DFT results

Within rMS-RPBEl, Zn replacing Mg in IrMgP in Pnma, no. 62 (1 out of 8) (remark: doubtful: it includes the strain energy of another functional's geometry) is found to have a substitution energy of 1.33 eV.
The (100) surface of Ba2SrB2O6 in C2/m (8.5 Å film) was studied in hybrid DFT (HSE06), where its electron affinity equals 0.81 eV.
The (11-20) surface of Fe5Si in P-3m1 (7.9 Å film) was studied in HSE12s, where its density of states within about 0.2 eV of the Fermi level equals 0.286 states/eV per atom, its spin polarisation near the Fermi level equals -20.33 % and its largest spin moment on one atom equals 3.187 μB.
Within PET-MAD-S 1.6 (machine-learned potential), Mg replacing Ag in Ag2Au10Ca in P-1, no. 2 (1 out of 4) is found to have a substitution energy of -1.35 eV.